{"compound": "BaF₃", "space_group": "Pmmn", "system": "(0 0 1) slab, 2 F termination above Ba", "method": "DFT (r2SCAN)", "F magnetic moment (topmost sites, within atomic spheres) [μ_B]": 0.46}
{"compound": "Zn₂O₅S", "space_group": "C2/m", "system": "(0 0 1) slab, O termination above S", "method": "DFT (r2SCAN)", "depth of empty surface states below the conduction band minimum [eV]": 0.14, "mean of the two principal surface stresses (tension positive) [N/m]": 1.1}
{"compound": "Al₂Y₄O₉", "space_group": "P2₁/c", "system": "point defect Mg(Al), site multiplicity 4, Wyckoff letter e, coordinates 0.09 0.68 0.38", "method": "r2SCAN with HSE06 band edges", "free-to-bound emission linewidth at 300 K (electron capture in charge state 0) [eV]": 0.77}
{"compound": "Zr₆SrO₂F₂₂", "space_group": "P6₃mc", "system": "point defect V(O), on the 2b lattice site, (x, y, z) = (1/3, 2/3, 0.35)", "method": "DD-RSH-CAM", "remark": "further charges may be stable; The perfect crystal gains by a distortion that a defect or a carrier set off in another calculation, so it is probably unstable at 0 K, and these numbers are for the undistorted form", "ε(0/2+) − Ev [eV]": 7.68, "Ec − ε(0/2+) [eV]": 1.57}